First-principles data

When CH₃O(ads) on HfN(100), mixed Hf–N termination (slab area 1.03 × 10⁻¹⁴ cm² per cell) is calculated with r2SCAN+rVV10//rev-vdW-DF2 (remark: not checked against measurements; the surface itself rearranges; the program warned about an electronic state; may be far too high, as forms that rebuild the surface were set aside), the adlayer energy of formation normalized per adsorbate, 12.7 adsorbates per nm², reference gases CH₄, H₂O and H₂ is -0.05 eV. When an adlayer of OH on Si-terminated tetragonal WSi2(112) (1.24 nm² cell) is calculated with rev-vdW-DF2 (remark: not checked against measurements), the average formation energy per adsorbate at a coverage of 0.8 nm⁻², relative to gas-phase H₂O and H₂ is -1.39 eV, the average formation energy per adsorbate at a coverage of 2.4 nm⁻², relative to gas-phase H₂O and H₂ is -1.38 eV and the average formation energy per adsorbate at a coverage of 4.8 nm⁻², relative to gas-phase H₂O and H₂ is -1.35 eV. We ran RPBE//rev-vdW-DF2 on NiSi₂(111)-Si surface carrying an atomic N adlayer (slab area 1.15 × 10⁻¹⁴ cm² per cell) (remark: not checked against measurements; the surface itself rearranges; lies above a mixture of thinner and denser layers in rev-vdW-DF2; may be far too high, as forms that rebuild the surface were set aside) and found that its E_form per adsorbate (mean, 3.5 nm⁻², N₂(g) reference) is 0.51 eV and its E_form per adsorbate (mean, 7.8 nm⁻², N₂(g) reference) is 0.24 eV. We ran rev-vdW-DF2 on the Cu(111) surface with a cyclopentadienyl adlayer (slab area 0.9 × 10⁻¹⁴ cm² per cell) (remark: not checked against measurements) and found that its average formation energy per adsorbate at a coverage of 1.1 nm⁻², relative to gas-phase CH₄ and H₂ is 5.21 eV, its average formation energy per adsorbate at a coverage of 2.2 nm⁻², relative to gas-phase CH₄ and H₂ is 5.33 eV, its average formation energy per adsorbate at a coverage of 3.3 nm⁻², relative to gas-phase CH₄ and H₂ is 5.44 eV and its average formation energy per adsorbate at a coverage of 4.4 nm⁻², relative to gas-phase CH₄ and H₂ is 5.91 eV. When Br/Mo(111) adlayer system with atomic Br (slab area 1.2 × 10⁻¹⁴ cm² per cell) is calculated with optB88-vdW//rev-vdW-DF2 (remark: the surface itself rearranges), the E_form per adsorbate (mean, 12.5 nm⁻², Br₂(g) reference) is -1.72 eV. We ran rev-vdW-DF2 on NH₂/Ir(111) (slab area 1.03 × 10⁻¹⁴ cm² per cell) (remark: lies above a mixture of thinner and denser layers in rev-vdW-DF2) and found that its average formation energy per adsorbate at a coverage of 12.6 nm⁻², relative to gas-phase NH₃ and H₂ is 0.10 eV and its average formation energy per adsorbate at a coverage of 13.6 nm⁻², relative to gas-phase NH₃ and H₂ is 0.21 eV. When atomic nitrogen adsorbed as a layer on Co/Si-terminated CoSi₂(110) (slab area 1.21 × 10⁻¹⁴ cm² per cell) is calculated with RPBE//rev-vdW-DF2 (remark: not checked against measurements; the surface itself rearranges; may be far too high, as forms that rebuild the surface were set aside), the E_form per adsorbate (mean, 14.0 nm⁻², N₂(g) reference) is -0.02 eV and the E_form per adsorbate (mean, 14.8 nm⁻², N₂(g) reference) is -0.01 eV. When an adlayer of atomic C on Al/Ru-terminated RuAl(110) (1.01 nm² cell) is calculated with rev-vdW-DF2 (remark: not checked against measurements), the average formation energy per adsorbate at a coverage of 1.0 nm⁻², relative to gas-phase CH₄ and H₂ is 1.25 eV, the average formation energy per adsorbate at a coverage of 3.9 nm⁻², relative to gas-phase CH₄ and H₂ is 1.19 eV, the average formation energy per adsorbate at a coverage of 4.9 nm⁻², relative to gas-phase CH₄ and H₂ is 1.46 eV, the average formation energy per adsorbate at a coverage of 5.9 nm⁻², relative to gas-phase CH₄ and H₂ is 1.66 eV, the average formation energy per adsorbate at a coverage of 7.9 nm⁻², relative to gas-phase CH₄ and H₂ is 1.90 eV and the average formation energy per adsorbate at a coverage of 8.9 nm⁻², relative to gas-phase CH₄ and H₂ is 2.06 eV. When CH₃O/Rh(211) (slab area 1.07 × 10⁻¹⁴ cm² per cell) is calculated with rev-vdW-DF2 (remark: the surface itself rearranges; at best metastable in rev-vdW-DF2), the adlayer energy of formation normalized per adsorbate, 13.1 adsorbates per nm², reference gases CH₄, H₂O and H₂ is 1.65 eV. We ran optB88-vdW//rev-vdW-DF2 on an adlayer of Me-amd on Ni-terminated δ-Ni2Si(100) (axes b < a < c) (1.05 nm² cell, Me-amd: N,N'-dimethylacetamidinate) (remark: not checked against measurements; the surface itself rearranges; a forced packing, past saturation) and found that its adlayer energy of formation normalized per adsorbate, 4.8 adsorbates per nm², reference gases CH₄, NH₃ and H₂ is 4.09 eV. We ran r2SCAN+rVV10//rev-vdW-DF2 on SiH* on Si-terminated PtSi(011) (axis setting b < a < c) (slab area 1.58 × 10⁻¹⁴ cm² per cell) (remark: not checked against measurements) and found that its average formation energy per adsorbate at a coverage of 12.0 nm⁻², relative to gas-phase SiH₄ and H₂ is -0.32 eV. We ran optB88-vdW//rev-vdW-DF2 on NH/Ru(101̄1) (slab area 0.93 × 10⁻¹⁴ cm² per cell) (remark: the surface itself rearranges; a forced packing, past saturation) and found that its average formation energy per adsorbate at a coverage of 16.2 nm⁻², relative to gas-phase NH₃ and H₂ is 0.37 eV. When the Pt(111) surface with a cyclopentadienyl adlayer (slab area 1.29 × 10⁻¹⁴ cm² per cell) is calculated with optB88-vdW//rev-vdW-DF2 (remark: not checked against measurements; at best metastable in rev-vdW-DF2; a forced packing, past saturation), the average formation energy per adsorbate at a coverage of 3.9 nm⁻², relative to gas-phase CH₄ and H₂ is 5.18 eV. When N(CH₃)₂(ads) on CoAl(110), mixed Al–Co termination (slab area 0.91 × 10⁻¹⁴ cm² per cell) is calculated with RPBE//rev-vdW-DF2 (remark: not checked against measurements; the program warned about an electronic state), the adlayer energy of formation normalized per adsorbate, 5.5 adsorbates per nm², reference gases CH₄, NH₃ and H₂ is 3.24 eV. We ran RPBE//rev-vdW-DF2 on an adlayer of bromine atoms on the Si/Ti-terminated (131) facet of TiSi₂ in the C54 structure (unit cell with a < b < c) (slab area 1.11 × 10⁻¹⁴ cm² per cell) (remark: not checked against measurements) and found that its E_form per adsorbate (mean, 0.9 nm⁻², Br₂(g) reference) is -2.19 eV, its E_form per adsorbate (mean, 1.8 nm⁻², Br₂(g) reference) is -2.16 eV, its E_form per adsorbate (mean, 2.7 nm⁻², Br₂(g) reference) is -2.13 eV, its E_form per adsorbate (mean, 4.5 nm⁻², Br₂(g) reference) is -1.87 eV, its E_form per adsorbate (mean, 5.4 nm⁻², Br₂(g) reference) is -1.80 eV and its E_form per adsorbate (mean, 7.2 nm⁻², Br₂(g) reference) is -1.44 eV. When the Si-terminated ZrSi₂(021) surface with an adsorbed NH layer (lattice constants c < a < b) (slab area 0.92 × 10⁻¹⁴ cm² per cell) is calculated with r2SCAN+rVV10//rev-vdW-DF2 (remark: not checked against measurements; the surface itself rearranges; at best metastable in rev-vdW-DF2; may be far too high, as forms that rebuild the surface were set aside), the average formation energy per adsorbate at a coverage of 17.5 nm⁻², relative to gas-phase NH₃ and H₂ is -0.24 eV.